Q: What does optB88-vdW//rev-vdW-DF2 give for CH3CH2I(ads) → CH2CH2I(ads) + H(ads) on Mo(110) at an O precoverage of 10.7 nm⁻² (1.12 nm² cell) (remark: the same calculation in rev-vdW-DF2 missed its lab check on clean surfaces' barriers; the layer has a lower arrangement that the search missed; the barrier may be too high, as the path starts above the reactants' lowest state; the layer rearranges into a higher form than its reference, and a lower one may exist; further bonds break past the saddle)?
A: The activation barrier from the adsorbed reactant is 1.27 eV.

Task: estimate the RPBE//rev-vdW-DF2 result for the reaction CH3CH(CH3)OH* → CH3CH(CH2)OH* + H* on Ru(0001) precovered with 2.9 CH2CHCH2 per nm² (1.02 nm² cell) (remark: the reactant is unbound in this method, so this means little).
Answer: activation barrier from the adsorbed reactant 1.22 eV